First-principles data

| crystal | system | theory | remark | excess stress per face along the cell's 7.11 Å edge (positive if tensile) [N/m] | excess stress per face perpendicular to the cell's 7.11 Å edge (positive if tensile) [N/m] | magnitude of the shear excess stress per face along the cell's 7.11 Å edge [N/m] |
|---|---|---|---|---|---|---|
| slab model of the orthorhombic Pca21 HfO₂ (111) surface (free-standing, 2 cation layers) | c as the polar axis, 1 O²⁻ taken from the negative surface and placed on the positive one per 1×2 cell of area 90 Å², polarity that of the as-cut slab | r2SCAN+rVV10 | not checked against measurements; the film left that phase as it relaxed, and what it became depends on the search | 2.40 | 2.40 | 0.80 |